Computed values

The reaction MoO2Cl2 → MoO2Cl* + Cl* at a full inhibitor layer of isopropanol (bound by iPrOH → C3H7O* + ½ H2; 3.9 per nm²) on clean Mo(110) surface (1.54 nm² cell, gas at 10 Pa) was studied in transition-state theory on rev-vdW-DF2//r2SCAN+rVV10 (remark: not checked against measurements; an upper limit; the inhibitors move aside, over an unknown barrier; with estimated vibrations), where its log10 of the reaction probability at 400 °C equals 0.0.

Within transition-state theory on rev-vdW-DF2//r2SCAN+rVV10, the reaction [C4H7O]* + Ru(PhEt)(Et-chd) → [C4H7O]Ru(PhEt)* + Et-chd (Ru(PhEt)(Et-chd) = (1-ethyl-1,4-cyclohexadiene)(ethylbenzene)ruthenium) at a full inhibitor layer of butanal (bound by butanal → C4H7O* + ½ H2; 5.6 per nm²) on bare TiN(100) (1.78 nm² cell, gas at 10 Pa) (remark: not checked against measurements; from a constrained structure, not a true saddle; with estimated vibrations) is found to have a log10 of the reaction probability at 250 °C of -52.3.

The reaction O-H* + Ti(NMe2)4 → O-Ti(NMe2)3* + HNMe2 (Ti(NMe2)4 = tetrakis(dimethylamido)titanium) on methylated amorphous SiO2 as a model for SiOCH, with 2.8 Si–CH3 nm⁻² and 1.4 OH nm⁻² (1.45 nm² cell, gas at 10 Pa) was studied in transition-state theory on ωB97M-V//r2SCAN+rVV10 (remark: r2SCAN+rVV10 missed its lab check on sticking probabilities; an upper limit; no saddle was found; one patch of a glass that a learned potential made; the slab may have a lower form), where its log10 of the reaction probability at 250 °C equals 0.0.